Calculated properties

Formula & Theory & Remark & Total energy per atom referenced to the hexagonal diamond (lonsdaleite) phase [meV per atom] \\
\hline
R8 Ge & SCAN & doubtful: it includes the strain energy of another functional's geometry & 152.1 \\